Simulation summary

indium mononitride (InN) (No. 187) by r2SCAN meta-GGA -> N(E) within ~0.2 eV of EF 0.104 states/eV per atom
Ge2Sn3C3 (No. 6), +1.5% [100] uniaxial strain, lateral dimensions fixed by HSE06 hybrid DFT -> N(E) within ~0.2 eV of EF 0.024 states/eV per atom
Zr2CrN (P63/mmc) by optPBE-vdW (remark: not the ground state) -> N(E) within ~0.2 eV of EF 0.705 states/eV per atom, spin polarisation of the electronic states near the Fermi level 20.30 %, maximum local spin moment 2.590 μ_B
MnFe2MgN (P4/mmm) by HSE06 hybrid DFT -> N(E) within ~0.2 eV of EF 0.226 states/eV per atom, spin polarisation of the electronic states near the Fermi level -72.74 %, maximum local spin moment 3.133 μ_B
Ga4P3N (No. 221), using the Ga4As3N cell parameters by r2SCAN meta-GGA (remark: doubtful) -> N(E) within ~0.2 eV of EF 0.484 states/eV per atom
V2Al (No. 139), using the Nb2Al cell parameters by r2SCAN meta-GGA -> N(E) within ~0.2 eV of EF 1.059 states/eV per atom, mean Fermi speed 2.454 10⁵ m/s, GH 48.59 GPa, VRH Young's modulus 112.2 GPa, elastic tensor component C11 89.95 GPa, elastic tensor component C12 37.18 GPa
Zr2CoNiBi2 (No. 115) by DFT (PBEsol) -> N(E) within ~0.2 eV of EF 0.484 states/eV per atom, GH 61.71 GPa, VRH Young's modulus 159.2 GPa, elastic tensor component C11 203.3 GPa, elastic tensor component C12 104.0 GPa, elastic tensor component C13 71.72 GPa
Zr2TiRh3 (No. 71), +4.5% [001] uniaxial strain, lateral dimensions fixed by DFT (PBEsol) -> N(E) within ~0.2 eV of EF 0.455 states/eV per atom, E(ε) − E(0) 24.76 meV atom⁻¹, uniaxial normal stress (compression negative) 10.55 GPa